Simulation summary

| Compound | Symmetry | System | Functional | Result |
|---|---|---|---|---|
| ZnAs₂Te | R3m, No. 160 | (0001) plane strained biaxially by -0.5% | HSE06+D3 | calculated smallest direct gap 1.104 eV; harmonic average of the effective mass of holes over crystal directions 0.247 m_0; strain energy 0.510 meV per atom; average of the two in-plane principal stresses (tension taken as positive) -0.595 GPa |
| C₅H₃ClN₂O₂ | P1, No. 1 | under an applied pressure of 4 GPa | HSE06+D3 | calculated Eg 3.40 eV |
| intermetallic CoPt₂Ni₈ | C2/m, No. 12 | - | GGA-PBEsol | crystallographic density Dx 12.22 g/cc; average nearest-neighbor distance ⟨dNN⟩ 2.439 angstrom; lattice parameter a 12.80 angstrom; length of lattice vector b 3.582 angstrom; c lattice constant 5.664 angstrom; lattice angle β of the conventional cell 106.1 degrees |
| Sr2LuBiO6 | C2/m | - | MACE-MPA-0 (machine-learned potential) | V/N 15.0 A^3/atom |
| Sc5Sb4Se | I4/m | +1.5% uniaxial strain along [100], other dimensions held | M11-L | average DOS within approximately ±0.2 eV of the Fermi level 0.357 states/eV per atom |
| intermetallic Pt₃PdNi₄ | Pmm2, No. 25 | - | EAM (force field) | G_VRH 54.78 GPa; aggregate Young's modulus Y (VRH) 151.0 GPa; polycrystalline Poisson's ratio ν (Hill average) 0.379; longitudinal sound velocity vl (polycrystalline) 4.314 km/s; isotropic aggregate VS 1.907 km/s; Debye temperature from elastic wave velocities 274.2 K |
| titanium iron nitride TiFeN | P4/nmm, No. 129 | - | r²SCAN | heat of formation -1.21 eV atom⁻¹ |
| NiAlCl6 | C2/m | +4.5% biaxial strain in the (100) plane, other dimensions held | r²SCAN+rVV10 | largest local spin magnetic moment μ_spin 0.898 μ_B; strain energy 23.49 meV per atom; average of the two in-plane principal stresses (tension taken as positive) 3.871 GPa |